Simulation summary

| Compound | Symmetry | Case | Method | Remark | Principal value of A(⁶⁹Ga) closest to zero [MHz] | ⁶⁹Ga A-tensor eigenvalue of intermediate magnitude [MHz] | Largest-magnitude principal value of the ⁶⁹Ga hyperfine tensor [MHz] |
|---|---|---|---|---|---|---|---|
| monoclinic Ga2O3 | - | complex formed by a titanium atom occupying a gallium lattice site and a germanium atom occupying a gallium lattice site, charge +1, spin 1/2, on the Ga site with 4 O at a mean 1.84 Å and the Ga site with 6 O at a mean 2.00 Å, about C1 symmetry, nucleus: Ga with 6 O at 1.93 to 2.07 Å, 3.05 Å from the atom with the most spin | hybrid DFT (HSE06) | rough, as it's sensitive to the k-mesh; the isotropic part lacks core polarization | 121 | 122 | 126 |
| wurtzite GaN | P63mc | B on Ga's site next to Be on Ga's site, charge 0, spin 1/2, about Cs symmetry, nucleus: Ga with 4 N at 1.95 Å, 4.5 Å from the atom with the most spin, mean of 2 alike | hybrid DFT (HSE06) | the isotropic part lacks core polarization | -3.76 | -4.97 | -5.25 |